DFT results

clean (0001) surface of ruthenium, reaction HfCl4 → HfCl3* + Cl* at a full inhibitor layer of isopropanol (bound by iPrOH → C3H7O* + ½ H2; 3.8 per nm²), less one molecule per cell,, 1.57 nm² cell
functional: rev-vdW-DF2//r2SCAN+rVV10
remark: not checked against measurements; the inhibitors move aside, over an unknown barrier
energy of the adsorbed products relative to the separated reactants: -1.80 eV

amorphous oxide with a metal composition of In:Ga:Zn = 3:2:1, In atom (bonded to 4 O; to 5 O without the defect; 2.74 Å from the defect) at an O vacancy holding two H (charge +2; as one H on metal and a hydroxyl; the missing O was bonded to 2 In, 1 Ga and 1 Zn; nearest metals Ga at 1.9 Å, Zn at 2.4 Å, In at 2.7 Å, In at 3.0 Å and In at 3.7 Å)
functional: r2SCAN meta-GGA
remark: not checked against measurements; a learned potential made the glass; without the cell's charged background, about 0.2 eV higher per unit of positive charge; with the core hole its sign may differ
In 1s binding energy shift in the initial-state approximation, relative to the In mean in the pristine film: 0.67 eV
initial-state In 1s core-level binding energy shift relative to the same atom in the defect-free structure: 0.32 eV

reactant complex for the gas-phase reaction of Si(OCH3)3(CH2CH2CH3) with B(OH)(OSiH3)2 to give Si(OCH3)2(CH2CH2CH3)(OB(OSiH3)2) and CH3OH, singlet; second reactant: a molecular model of boron's hydroxyl; surface modeled: silica
functional: PW6B95-D3(BJ)//ωB97X-D3(BJ)
remark: not checked against measurements
enthalpy minus the summed enthalpies of the isolated reactants, all at 298 K: -33.6 kJ/mol

the product complex of the gas-phase silylation MoO2F2 + SiHCl3 → MoO2(SiCl3)F + HF, singlet
functional: ωB97X-D3(BJ)
H-F internuclear distance for the bond formed in going from reactants to products: 0.95 Å
MBO(H–F) for the bond formed during the reaction: 0.87

reaction Co(iPr-amd)2* → Co(iPr-amd)* + iPr-amd* on Si-terminated CoSi2(111), iPr-amd: N,N'-diisopropylacetamidinate
functional: r2SCAN+rVV10//rev-vdW-DF2
remark: the same calculation in rev-vdW-DF2 missed its lab check; may be bound too weakly, as this method favours another spin; the barrier may be far too high, as the path may not begin at the reactant's lowest pose; DFT didn't follow the whole path
activation energy from the adsorbed reactant: 1.47 eV
apparent activation barrier, referenced to the gas-phase reactant: -1.26 eV

bixbyite In2O3 (Ia-3), N on O's site next to a vacancy of In, in its lowest form at each charge
functional: HSE06 hybrid DFT
remark: the supercell may bias an open shell's anisotropy; its two charges lie on unlike sites or axes; not checked against measurements
ε(+2/0) − E_VBM at ΔV/V = -1.5% (hydrostatic): 2.371 eV
ε(+2/0) − E_VBM at ΔV/V = +1.5% (hydrostatic): 2.391 eV
thermodynamic transition level +2/0 above the valence band edge for -2% biaxial strain on (001), in the most stable defect orientation: 2.305 eV
thermodynamic transition level +2/0 above the valence band edge for +2% biaxial strain on (001), in the most stable defect orientation: 2.332 eV
(+2/0) charge transition level above the VBM at -1% strain under uniaxial stress along [110], most favorable defect orientation: 2.349 eV
(+2/0) charge transition level above the VBM at +1% strain under uniaxial stress along [110], most favorable defect orientation: 2.374 eV

clean c-TaN(100) with a distorted structure, O atom (bonded to Mo, and to Ta of the surface; one of 2 alike) of intact adsorbed MoO2Cl2, coverage 0.65 per nm²
functional: PBEsol ΔSCF on r2SCAN+rVV10 geometries
remark: not checked against measurements; the thin slab distorts; the surface is metastable, as it has a lower form; the slab is probably too thin, so it may be 0.4 eV off
O 1s CLS vs. Mo-bonded O in gas-phase MoO2Cl2 (WF of the adsorbate-free surface added): -4.69 eV

clean germanium (100) surface with buckled Ge-Ge dimers and p(2×2) periodicity, etch step CF4(g) → CF3 (on 1 Ge) + F (on 1 Ge) (CF4 breaking its C-F bond), 1.28 nm² cell
functional: transition-state theory on rev-vdW-DF2//r2SCAN+rVV10
remark: not checked against measurements
log10 of the rate per vacant site in s⁻¹ for barrier crossing from the gas phase, 1 Torr and 25 °C: -17.9
log10 of the rate per vacant site in s⁻¹ for barrier crossing from the gas phase, 1 Torr and 250 °C: -8.6
log10 of the rate per vacant site in s⁻¹ for barrier crossing from the gas phase, 1 Torr and 600 °C: -3.4
common logarithm of the elementary-step rate constant in s⁻¹ at 25 °C, referenced to the adsorbed state: -9.9
common logarithm of the elementary-step rate constant in s⁻¹ at 250 °C, referenced to the adsorbed state: 0.0

glassy Si4O5N2, one CH4 molecule, at one cell's bottleneck, in a ring of 8 Si, 3 N and 5 O atoms, centred 1.9 Å from the nearest atom of the undisturbed glass, closest contact H to O 2.10 Å
functional: r2SCAN+rVV10
remark: a learned potential made the glass
jump length across the barrier: 6.7 Å
max net atomic shift over the hop (glass atoms only): 0.1 Å
barrier height of that single hop above the higher of its two minima, at coarser numerical settings: 1.55 eV
saddle-point energy of that single hop relative to its lower-energy endpoint (lower-precision settings): 1.72 eV

cubic yttrium sesquioxide, point defect V_Y, charge -3, on the Y site with 6 O at 2.28 Å, atom: Y with 6 O at 2.14 to 2.42 Å, 3.5 Å from the defect
functional: PBEsol ΔSCF on r2SCAN geometries
remark: such values missed their lab check, which had only other elements
Y 3d XPS chemical shift vs. the equivalent site in the defect-free crystal: -1.00 eV
ΔE_B(Y 3d) relative to the perfect-crystal Y site average: -1.02 eV

Mo(110)-(2×1) with 0.5 ML of O in threefold hollow sites, C atom (in C3H7Cl2Si; bonded to 2 H and 2 C) of reacted Si(nPr)Cl3 (split into C3H7Cl2Si (on O) and Cl (on Mo)), coverage 0.89 per nm²
functional: r2SCAN on r2SCAN+rVV10 geometries
remark: other products may be lower
ground-state q_Bader(C): 0.01 e
C Bader charge (core-hole state, incl. hole charge): -1.06 e
adsorbate's uptake of Bader electrons in response to core ionisation (overstates the charge transfer): 0.31

bare Pnma-NiSi(010) (shortest cell edge along b), surface Ni atom (bonded to 5 Si, and to As of the adsorbate; 0.1 Å below the adsorbate-free surface's top heavy atom) beside reacted AsH3 (split into AsH (on Ni and Si) and 2 × H (on Si)), coverage 0.89 per nm²
functional: r2SCAN ΔSCF on r2SCAN+rVV10 geometries
remark: its lab check passed, but had no case like this; the thin slab distorts; the surface is metastable, as it has a lower form; its calibration, in a metal, may not carry over; other products may be lower
Ni 2p3/2 binding energy (referenced to the Fermi level, calibrated to one measured line): 853.17 eV

(0001)-oriented 4H-SiC bearing a single OH on every first-layer Si, following ligand exchange of OH for F at an areal density of 12.2 × 10¹⁴ cm⁻², 0.98 nm² cell
functional: r2SCAN+rVV10
remark: a rebuilt layer, which a real surface needn't reach; from a provisional projection; on the hexagonally stacked one of this polytype's two terraces; the starting surface has a lower form
mean F-Si ICOHP for added F bonded to 1 Si: -9.07 eV
average covalent bond order ICOBI between F and Si for newly added F bonded to 1 Si: 0.70

amorphous In-Ga-Zn oxide (In:Ga:Zn = 2:1:1), Zn atom (bonded to 4 O; 3.78 Å from the defect) at an O vacancy (charge 0; the missing O was bonded to 1 In, 1 Ga and 2 Zn; nearest metals In at 1.5 Å, Ga at 1.8 Å, Zn at 1.8 Å, Zn at 2.8 Å and Ga at 3.7 Å)
functional: LAK on r2SCAN geometries
remark: such values missed their lab check; a learned potential made the glass
C_Q(⁶⁷Zn): 12.4 MHz

beta-Si3N4 (P63/m), interstitial Zn, with the pure elements as reservoirs
functional: r2SCAN with HSE06 band edges
remark: a lower state may be missing; not checked against measurements
defect formation energy with E_F halfway between the VBM and CBM: 4.04 eV
ground-state defect charge for E_F − E_V = E_g/2: 1 e

InGaZnO4 (amorphous, low density, 4.75 g/cm³), O atom (bonded to 3 Ga at 1.85 to 1.97 Å), defect-free, quenched sample 8
functional: r2SCAN with semicore states
remark: such values missed their lab check; a learned potential made the glass
¹⁷O quadrupole coupling constant (C_Q): 3.76 MHz

gas-phase reaction between AlH(CH3)2 and atomic Cl yielding AlH(CH2)(CH3) and HCl by abstraction
functional: ωB97M-V//ωB97X-D3(BJ)
ΔH_r(T = 298 K): -20.8 kJ/mol
molar Gibbs energy change on reaction at 100 °C and a pressure of 1 bar: -28.1 kJ/mol
molar Gibbs energy change on reaction at 200 °C and a pressure of 1 bar: -30.6 kJ/mol
molar Gibbs energy change on reaction at 300 °C and a pressure of 1 bar: -33.2 kJ/mol
molar Gibbs energy change on reaction at 400 °C and a pressure of 1 bar: -35.9 kJ/mol

amorphous SiO2 with 4.1×10¹⁴ OH/cm², isopropoxodimethylaluminium adsorbed on a full inhibitor layer of acetic acid (bound by AcOH + OH* → C2H3O2* + H2O; 3.4 per nm²), 1.45 nm² cell
functional: optB88-vdW//r2SCAN+rVV10
remark: not checked against measurements; one patch of a glass that a learned potential made; the slab has a lower form
molecular E_ads, negative for exothermic adsorption: -1.53 eV

dissociation of adsorbed CH3N(C)CH3 into adsorbed CH3N(C)CH2 and H on the Al/Co-terminated CoAl(110) surface
functional: rev-vdW-DF2
remark: this method missed its lab check
activation energy from the adsorbed reactant: 1.37 eV

C (carbon) (Fd-3m), point defect Y_C, charge -1
functional: r2SCAN meta-GGA
on-site IFC of Y (isotropic): 34.7 eV/Å²

pristine tungsten (110) substrate, surface W atom (bonded to 10 W, and to N of the adsorbate; 0.1 Å above the adsorbate-free surface's top heavy atom) beside intact adsorbed aniline, coverage 0.88 per nm²
functional: r2SCAN on r2SCAN+rVV10 geometries
ground-state q_Bader(W): 0.22 e
W Bader charge (core-hole state, incl. hole charge): -0.37 e

wurtzite GaN with Zn on 16.7% of the cation sites and Ti on 16.7% of the cation sites, stress-free, one quasi-random Ga32Zn8Ti8N48 cell, uniform polarization reversal through the layered hexagonal structure
functional: r2SCAN meta-GGA
remark: not checked against measurements
energy barrier to polarisation reversal, ΔE_b: 314.6 meV per formula unit
energy difference between the reversed and initial states at fixed dopant positions: -0.2 meV per formula unit
P_s along c (ΔP/2): 129.6 μC cm⁻²

AlSb (F-43m), B on Sb's site, charge -2, no free-carrier scattering, 1e20 defects/cm³
functional: r2SCAN + T-matrix and Boltzmann transport
remark: this method missed its lab check on dopants that give free carriers; the defect's scattering is probably a little low
κ_ph at room temperature for a 20 nm phonon-boundary scattering length: 4.04 W/(m·K)
κ_ph at room temperature for a 100 nm phonon-boundary scattering length: 8.10 W/(m·K)
κ_ph at room temperature for a 1000 nm phonon-boundary scattering length: 15.7 W/(m·K)

w-AlN:In with In at 33.3% of cation sites, (0001) film at -1% biaxial strain, one quasi-random Al32In16N48 cell, uniform polarization reversal through the layered hexagonal structure
functional: r2SCAN+rVV10
remark: this method missed its lab check; real films switch at far lower fields
intrinsic coercive field from the maximum slope of the switching path, forward: 47.5 MV/cm
homogeneous-switching coercive field from the path's steepest slope, backward: 47.8 MV/cm